Calculated properties

Na₂LiRhH₆ [Fm3̄m] by r²SCAN → heat of formation -0.43 eV atom⁻¹
Cr₄Al [I4/m] by PET-OMat-S (machine-learned potential) → polycrystalline shear modulus in the Voigt-Reuss-Hill approximation 102.7 GPa, aggregate Young's modulus Y (VRH) 261.0 GPa, stiffness matrix element C11 320.2 GPa, stiffness matrix element C12 118.3 GPa, stiffness matrix element C13 124.7 GPa, stiffness matrix element C33 334.2 GPa
ordered Cd₀.₇₅Zn₀.₂₅S₀.₇₅Se₀.₂₅ [Cm], (010) surface plane, 4.1 Å slab by PBEsol → VBM depth below vacuum 6.11 eV
Hg2Zn3Se2Te3 [Cm], neutral O interstitial, 30-atom cell by AK13 → calculated widest band gap in the vicinity of the Fermi level 0.781 eV, calculated ε(lowest unoccupied) − ε(highest occupied) 0.781 eV
cubic SrTiO3 [Pm-3m], Gd substituting for Ti, 25% Gd by r²SCAN → calculated widest band gap in the vicinity of the Fermi level 2.660 eV, calculated ε(lowest unoccupied) − ε(highest occupied) 0.000 eV; vs lab value: undoped SrTiO3 (perovskite, Pm-3m): band gap 3.3 eV
Y₅AgCu₂ [I4/mcm] by PBEsol → mean density of states in a window of roughly ±0.4 eV centred on EF 1.191 states/eV per atom
NbNi₉Si₂ [P4/mmm], Ge_{Si} center, 1 out of 8 by r²SCAN+SOC → mean density of states in a window of roughly ±0.4 eV centred on EF 0.504 states/eV per atom
As₂SSe₂ [C2/m] by HSE06+D3(BJ) → calculated widest band gap in the vicinity of the Fermi level 1.110 eV, calculated ε(lowest unoccupied) − ε(highest occupied) 1.110 eV; vs lab value: As2SSe2 (amorphous): optical gap 1.94 eV
A15 Nb3Ge [Pm-3n], Rh substituting for Ge, 1 in 8 by r²SCAN → energy of substitution -0.01 eV
Ba₂CuAuO₄ [P4/mmm], neutral V_{Cu} center, calculated in a cell of 32 atoms by PBEsol (remark: doubtful) → total magnetic moment per cell 3.647 Bohr magnetons
Pd₃PtO₂Cl₄ [C2/m] by MACE-MPA-0 (machine-learned potential) → heat of formation -0.51 eV atom⁻¹
orthorhombic diantimony trisulfide, two-dimensional crystal, 2 monolayers by HSE06@PBE → CBM depth below vacuum 3.88 eV
TaMn₄Al₃ [P4/mmm], (110) surface plane, 10.6 Å slab by r²SCAN+rVV10 → γ_surf 1.96 J m⁻²
HP3-silicon(IV) sulfide, Fe_{Si} center, 6.25% Fe-doped by PBEsol (remark: doubtful) → calculated widest band gap in the vicinity of the Fermi level 0.964 eV
Cd₂MnSbO₆ [C2/m] by PBEsol (remark: not the ground state) → maximum local spin moment 3.299 Bohr magnetons
Ge₇SSe₂Te₄ [Cm], Bi_{Te} center (site 2 of 4), 1 out of 12 by rMS-RPBEl (remark: doubtful: it includes the strain energy of another functional's geometry) → energy of substitution 1.27 eV